First-principles data

[ωB97X-D3(BJ)] gaseous RhHF2⁺, quartet, cation of: difluorohydridorhodium: Hirshfeld charge on the Rh atom = 1.09 e, Hirshfeld charge on the H atom = 0.13 e, Hirshfeld charge on each F atom = -0.11 e, Hirshfeld spin population on the Rh atom = 2.22, Hirshfeld spin population on the H atom = 0.03, Hirshfeld spin population on each F atom = 0.37
[ωB97X-D3(BJ)] gaseous RhBr(CO), name: bromo(carbonyl)rhodium: Hirshfeld charge on the Rh atom = 0.40 e, Hirshfeld charge on the Br atom = -0.38 e, Hirshfeld charge on the carbonyl ligand = -0.02 e, Hirshfeld spin population on the Rh atom = 1.94, Hirshfeld spin population on the Br atom = 0.04, Hirshfeld spin population on the carbonyl ligand = 0.02
[ωB97X-D3(BJ)] gaseous Rh(OMe), name: methoxorhodium: Hirshfeld charge on the Rh atom = 0.29 e, Hirshfeld charge on the methoxo ligand = -0.29 e, Hirshfeld spin population on the Rh atom = 1.74, Hirshfeld spin population on the methoxo ligand = 0.26
[ωB97X-D3(BJ)] gaseous Rh(PF3)2, name: bis(trifluorophosphine)rhodium: Hirshfeld charge on the Rh atom = 0.07 e, Hirshfeld charge on each trifluorophosphine ligand = -0.04 e, Hirshfeld spin population on the Rh atom = 0.73, Hirshfeld spin population on each trifluorophosphine ligand = 0.13
[ωB97X-D3(BJ)] gaseous Rh(MeCp)2⁻, triplet, anion of: bis(methylcyclopentadienyl)rhodium (remark: a ground state's spin is unsure): Hirshfeld charge on the Rh atom = 0.28 e, Hirshfeld charge on each methylcyclopentadienyl ligand = -0.64 e, Hirshfeld spin population on the Rh atom = 1.45, Hirshfeld spin population on each methylcyclopentadienyl ligand = 0.28
[ωB97X-D3(BJ)] gaseous Rh(OAc)2⁻, singlet, anion of: bis(acetato)rhodium: Hirshfeld charge on the Rh atom = 0.03 e, Hirshfeld charge on each acetato ligand = -0.51 e
[ωB97X-D3(BJ)] gaseous RhFCl2, name: dichlorofluororhodium: Hirshfeld charge on the Rh atom = 0.56 e, Hirshfeld charge on the F atom = -0.26 e, Hirshfeld charge on each Cl atom = -0.15 e, Hirshfeld spin population on the Rh atom = 1.47, Hirshfeld spin population on the F atom = 0.20, lowest Hirshfeld spin population on one Cl atom = 0.10
[ωB97X-D3(BJ)] gaseous Rh(OH), name: hydroxorhodium: Hirshfeld charge on the Rh atom = 0.29 e, Hirshfeld charge on the hydroxo ligand = -0.29 e, Hirshfeld spin population on the Rh atom = 1.80, Hirshfeld spin population on the hydroxo ligand = 0.20